Calculated properties

cubic KLi3U4S12 (space group Im-3) by HSE06 → computed band-gap energy 2.22 eV
platinum zinc germanide (Pt$_7$ZnGe$_2$) (space group I4/mmm) by r2SCAN → computed band-gap energy 0.00 eV
Ac$_3$N$_2$Sb (space group Cmcm) by HSE06 → computed band-gap energy 1.52 eV
sodium lead niobium sulfide (Na$_3$Pb$_2$NbS$_6$) (space group C2/m) by HSE06 → computed band-gap energy 1.14 eV
C$_4$H$_{32}$N$_2$O$_{20}$P$_4$Zn (space group P$\bar{1}$) by HSE06 → computed band-gap energy 7.20 eV
Ca$_2$OP$_2$Sr$_2$ (space group I4/mmm) by HSE06 → computed band-gap energy 1.88 eV
C$_{15}$H$_8$ClFO$_2$ (space group P$\bar{1}$) by HSE06 → computed band-gap energy 3.66 eV
intermetallic Ca$_2$MgAu$_6$ (space group P$\bar{3}$m1) by HSE06 → computed band-gap energy 0.00 eV
rubidium manganese chloride (Rb$_2$MnCl$_5$) (space group I4mm) by HSE06 → computed band-gap energy 1.88 eV
Rb3PaTe4 (space group Cmmm) by HSE06 → computed band-gap energy 1.53 eV
La2PdPtSb2 (space group P3m1) by HSE06 → computed band-gap energy 0.00 eV
tungsten iron boride (WFeB$_4$) (space group P$\bar{6}$m2) by r2SCAN → computed band-gap energy 0.00 eV